{"compound": "UPtSn", "space_group": "P-62m", "system": "+1% uniaxial strain along [1-100]", "method": "hybrid DFT (HSE06)", "computed band-gap energy [eV]": 0.00}
{"compound": "AgGaSeTe", "space_group": "#160", "method": "HISS+SOC", "computed band-gap energy [eV]": 0.00}
{"compound": "Pt5Co2SiGe3", "space_group": "#156", "method": "DFT (r2SCAN)", "computed band-gap energy [eV]": 0.00}
{"compound": "Mg7In", "space_group": "P-6m2", "method": "hybrid DFT (HSE06)", "computed band-gap energy [eV]": 0.00}